formula	space group	functional	remark	result
Sr4Se3S	Pm-3m, cubic	PBEsol	-	average electronic part of the relative permittivity 5.277; n_avg (long-wavelength limit, mean over directions) 2.297; birefringence Δn (ne − no) 0.000
Al5GaP3As3	Cm, monoclinic	PBEsol	-	average electronic part of the relative permittivity 9.326; n_avg (long-wavelength limit, mean over directions) 3.054
CaMgH4	P21/m	PBE+D4	-	average electronic part of the relative permittivity 4.558; n_avg (long-wavelength limit, mean over directions) 2.135
HgSbAsO6	P312, trigonal	PBE	doubtful	average electronic part of the relative permittivity 5.299; n_avg (long-wavelength limit, mean over directions) 2.302
Ge4SnSiN8	R3m, rhombohedral	r2SCAN	-	average electronic part of the relative permittivity 6.484
yttrium indium aluminum nitride (Y3In2Al3N8)	Cm, monoclinic	PBEsol	-	average electronic part of the relative permittivity 8.602
spinel CdIn2O4	Fd-3m	PBEsol	doubtful	average electronic part of the relative permittivity 5.073; n_avg (long-wavelength limit, mean over directions) 2.252
potassium silver indium chloride (K2AgInCl6)	Fm-3m, cubic	PBEsol	doubtful	average electronic part of the relative permittivity 3.782; n_avg (long-wavelength limit, mean over directions) 1.945
Ge3Sn2SiN8	Pm, monoclinic	PBEsol	-	average electronic part of the relative permittivity 5.671
cesium titanium fluoride (Cs2TiF6)	P-3m1, trigonal	PBEsol	-	average electronic part of the relative permittivity 2.495
Si3Ge3N8	Pm	r2SCAN	-	average electronic part of the relative permittivity 4.359; n_avg (long-wavelength limit, mean over directions) 2.088
SiGe5N8	Pm	PBE	-	average electronic part of the relative permittivity 5.055; n_avg (long-wavelength limit, mean over directions) 2.248
strontium titanium hafnium oxide (Sr2TiHfO6)	I4/m, tetragonal	PBEsol	-	average electronic part of the relative permittivity 5.251; n_avg (long-wavelength limit, mean over directions) 2.291; birefringence Δn (ne − no) 0.020
KYS2	R-3m	PBEsol	-	average electronic part of the relative permittivity 5.012; n_avg (long-wavelength limit, mean over directions) 2.239; birefringence Δn (ne − no) -0.298
ZnGeO3	C2/m, monoclinic	PBEsol	-	average electronic part of the relative permittivity 4.392; n_avg (long-wavelength limit, mean over directions) 2.096
Al3GaP2As2	Pm, monoclinic	PBEsol	-	average electronic part of the relative permittivity 9.626; n_avg (long-wavelength limit, mean over directions) 3.103